{"compound": "MgGeN2", "space_group": "R-3m", "method": "HSE06 hybrid DFT", "electron effective mass [m_0]": 0.39}
{"compound": "triclinic Ag2AlGaSe6Zn2", "space_group": "#1", "system": "-4.5% uniaxial strain along [010]", "method": "r2SCAN meta-GGA", "electron effective mass [m_0]": 0.13}
{"compound": "C8H8BrNS2", "space_group": "P21", "method": "rVV10", "electron effective mass [m_0]": 2.19}
{"compound": "cubic InO6PbSbSr", "space_group": "#216", "system": "on the lattice of PbSrBiSbO6", "method": "HLE17", "electron effective mass [m_0]": 0.19}
{"compound": "rhombohedral Al5Ga2P7", "space_group": "#160", "system": "+2% uniaxial strain along [11-20]", "method": "DFT (PBEsol)", "electron effective mass [m_0]": 0.35}
{"compound": "Nb9AsO25", "space_group": "P4/n", "system": "+1.5% uniaxial strain along [110]", "method": "DFT (PBEsol)", "electron effective mass [m_0]": 0.99}
{"compound": "gamma-Ni2O4Si", "method": "mBJ", "electron effective mass [m_0]": 1.58}
{"compound": "triclinic AsCuNa2O4", "space_group": "#1", "method": "DFT (PBEsol)", "electron effective mass [m_0]": 0.56}
{"compound": "rhombohedral AgF6Ru", "space_group": "#148", "system": "+1.2% uniaxial strain along [0001]", "method": "HSE06 hybrid DFT", "remark": "doubtful", "electron effective mass [m_0]": 4.20}
{"compound": "triclinic C9H4Cl3IO", "space_group": "#2", "system": "at 1.5 GPa", "method": "DFT-LDA", "remark": "doubtful", "electron effective mass [m_0]": 2.54}
{"compound": "cubic BaBiHgK", "space_group": "#216", "method": "HSE06 hybrid DFT", "electron effective mass [m_0]": 0.19}
{"compound": "triclinic C2H8Cl2N4O2Zn", "space_group": "#2", "method": "DFT (PBEsol)", "electron effective mass [m_0]": 0.67}